Simulation summary

Q: What does PBE+D3 give for a (11$\bar{2}$0)-oriented In$_2$PSb surface (P3m1, No. 156) (8.9 Å thick film)?
A: The IP is 4.9 eV.

Q: What does HSE06@PBE give for the (100) surface of MgHg2Te3 (I-4m2) (6.9 Å film)?
A: The calculated E$_g$ is 1.7 eV.